* TaCl₃Br [C2/m]: M06-SX CBM effective mass 2.10 m0
* Y2SiWO8 [I-4]: DFT (r2SCAN) CBM effective mass 2.23 m0
* MgPb₃Se₄ [P-43m]: mBEEF (remark: doubtful) CBM effective mass 0.48 m0
* BaAu₂SiSe₄ [I222]: DFT (r2SCAN) CBM effective mass 0.28 m0